Relaxed structures from a DFT study of ZrCp(NMe2)3 adsorbed on chlorinated rutile TiO2(110), with 2.6 terminal Cl and 2.6 bridging Cl per nm²

They can include metastable forms and reference structures, such as a clean host or a free molecule. Learned potentials proposed many of the starting structures, and made any amorphous part.

A slab (C11Cl6H35N3O75Ti36Zr), relaxed in r2SCAN+rVV10 with the first 54 atoms held:
167
Lattice="10.9719 0 0 3.3121 10.4601 0 0 0 35" pbc="T T F"
H 0.694 0.504 5
H 3.074 2.247 5
H 5.455 3.991 5
H 7.835 5.734 5
H 10.216 7.477 5
H 12.597 9.221 5
H 6.2 1.511 5.433
O 2.484 1.582 5.391
O 4.865 3.325 5.391
H 8.581 3.255 5.433
H 10.962 4.998 5.433
O 7.245 5.068 5.391
H 2.371 6.741 5.433
O 9.626 6.812 5.391
H 4.751 8.485 5.433
O 12.007 8.555 5.391
H 7.132 10.228 5.433
O 3.415 10.299 5.391
O 6.676 0.872 6.001
O 9.057 2.615 6.001
O 11.438 4.358 6.001
O 2.846 6.102 6.001
O 5.227 7.845 6.001
O 7.608 9.588 6.001
Ti 0 0 7.27
Ti 5.486 0 7.27
O 9.032 0.152 7.27
O 4.321 1.591 7.27
Ti 2.381 1.743 7.27
Ti 7.867 1.743 7.27
O 11.413 1.895 7.27
O 6.701 3.335 7.27
Ti 4.761 3.487 7.27
Ti 10.247 3.487 7.27
O 2.821 3.639 7.27
O 9.082 5.078 7.27
Ti 1.656 5.23 7.27
Ti 7.142 5.23 7.27
O 5.202 5.382 7.27
O 11.463 6.821 7.27
Ti 4.037 6.973 7.27
Ti 9.523 6.973 7.27
O 7.583 7.125 7.27
O 2.871 8.565 7.27
Ti 6.417 8.717 7.27
Ti 11.903 8.717 7.27
O 9.963 8.869 7.27
O 5.252 10.308 7.27
O 6.676 0.872 8.538
O 9.057 2.615 8.538
O 11.438 4.358 8.538
O 2.846 6.102 8.538
O 5.227 7.845 8.538
O 7.608 9.588 8.538
O 0.029 0.002 9.278
O 2.414 1.743 9.311
O 4.759 3.454 9.302
O 7.164 5.219 9.282
O 9.548 6.973 9.295
O 11.91 8.704 9.287
Ti 5.908 4.31 10.443
Ti 13.11 9.576 10.374
O 8.628 0.71 10.533
Ti 1.29 0.923 10.498
O 10.999 2.453 10.54
Ti 9.07 2.619 10.54
O 7.136 2.752 10.546
O 2.416 4.202 10.543
O 9.503 4.491 10.542
O 4.801 5.947 10.525
Ti 2.855 6.096 10.535
Ti 8.361 6.115 10.48
O 11.895 6.249 10.532
O 7.182 7.688 10.533
O 3.297 7.994 10.533
O 9.564 9.437 10.546
Ti 7.611 9.589 10.517
O 5.687 9.732 10.541
Ti 6.694 0.851 10.561
O 4.763 1.009 10.574
Ti 11.462 4.345 10.582
Ti 5.236 7.833 10.631
Ti 10.673 7.783 10.609
Ti 3.597 2.619 10.729
O 4.799 3.497 11.84
O 7.165 5.218 11.772
O 9.539 6.963 11.825
O 11.921 8.727 11.824
O 14.278 10.445 11.792
O 2.382 1.718 11.859
O 11.461 4.368 12.498
O 2.85 6.097 12.486
O 5.231 7.846 12.538
O 7.611 9.57 12.51
O 6.713 0.87 12.581
O 9.066 2.588 12.566
Ti 7.16 5.232 13.539
Ti 11.89 8.742 13.626
Ti 3.321 10.455 13.563
Ti 7.884 1.761 13.685
O 11.408 1.864 13.831
O 6.745 3.35 13.84
Ti 10.401 3.575 13.848
O 9.083 5.075 13.815
O 5.257 5.391 13.768
Ti 3.933 6.904 13.774
O 7.59 7.087 13.819
Ti 6.478 8.74 13.8
O 9.054 0.144 13.884
O 4.335 1.602 13.875
O 2.852 3.6 13.862
Ti 1.692 5.233 13.947
O 11.481 6.87 13.895
O 2.873 8.577 13.852
O 9.992 8.861 13.871
O 5.211 10.267 13.854
Ti 8.69 10.399 13.891
Ti 2.384 1.731 14.024
Ti 4.785 3.521 14.006
Ti 9.542 6.948 14.026
O 11.477 4.372 15.028
O 2.877 6.096 15.002
O 7.581 9.561 15.002
Cl 6.656 0.825 15.648
Cl 9.094 2.685 15.639
Cl 5.298 7.726 15.652
Cl 4.896 3.728 16.23
H 12.608 7.857 16.183
Cl 2.26 1.646 16.255
Cl 9.443 6.872 16.266
H 3.698 9.61 16.32
C 12.616 8.801 16.718
C 13.709 9.71 16.807
H 12.432 5.423 17.393
H 3.084 6.128 17.478
C 11.608 9.257 17.605
C 10.057 0.252 17.736
H 10.652 8.782 17.764
H 6.192 9.21 17.905
H 10.675 1.095 18.008
C 2.289 5.668 18.075
C 12.076 10.43 18.233
H 5.9 6.795 18.43
H 2.689 4.719 18.461
H 5.067 10.376 18.616
C 5.577 9.428 18.791
H 8.217 0.567 18.948
N 4.631 8.368 19.067
Zr 13.551 8.474 19.081
N 12.838 6.538 19.153
H 10.876 5.772 19.302
C 5.314 7.108 19.307
H 4.603 6.314 19.541
H 6.265 9.567 19.638
C 11.763 5.967 19.925
H 6.011 7.197 20.153
H 12.064 5.005 20.364
H 11.476 6.631 20.742
H 11.06 9.036 20.668
N 13.137 9.187 20.98
C 11.774 9.4 21.413
H 8.249 0.007 21.585
H 4.134 9.529 21.598
C 3.114 9.693 21.946
H 10.635 0.31 22.123
H 11.566 8.871 22.354
H 2.998 9.19 22.917
